DFT results

Within r²SCAN, an O vacancy with 2 N in place of 2 O beside it near the interface of amorphous SiO2 on amorphous InGaZnO4 (6.4 Å into the amorphous InGaZnO4 from interface 1) (remark: one site in one model; one charge is only metastable; the defect moves or rebonds away from this site; a nearby site is lower; a lower state of another sort isn't counted; includes a wider rearrangement of the stack; an unsure charge correction; the same calculation in HSE06 missed its lab check) is found to have a transition level above valence band of amorphous InGaZnO4 (+5/+4) of 3.67 eV.
O-site N near the a-Al2O3/a-InGaZnO4 interface (at a depth of 2.5 Å in amorphous InGaZnO4 from interface 1) was studied in HISS (remark: one site in one model; one charge is only metastable; the glass itself may hold the carrier; includes a wider rearrangement of the stack; its depth differs with its charge; the same calculation in HSE06 missed its lab check), where its transition level above valence band of amorphous InGaZnO4 (+4/+3) equals 3.97 eV.
Mg on Ga's site near the interface of amorphous HfO2 on amorphous InGaZnO4 (3.1 Å into the amorphous InGaZnO4 from interface 1) was studied in TASK (remark: one site in one model; a metastable level in HSE06; the glass itself may hold the carrier; includes a wider rearrangement of the stack; the same calculation in HSE06 missed its lab check), where its transition level above valence band of amorphous InGaZnO4 (0/-1) equals 0.70 eV.